Computed values

- Al(N(CH3)2)2Br adsorbed on Al-terminated Al3Ta(110): rev-vdW-DF2 shortest bond from adsorbate Al to surface Ta 2.81 Å, shortest bond from adsorbate Al to surface Al 2.84 Å, shortest bond from adsorbate N to surface Al 2.02 Å, Al-Br bond length within the adsorbate 2.39 Å, Al-N bond length within the adsorbate 2.02 Å, C-N bond length within the adsorbate 1.48 Å